DFT results

When the (113) surface of Ta3NbSi2 in Cmmm is calculated with DFT-PBEsol, the surface energy is 2.76 J/m².
When orthorhombic HfTa2ON4(001) surface in Cmcm, orthorhombic is calculated with DFT-r2SCAN (remark: may be polar), the surface energy is 2.03 J/m².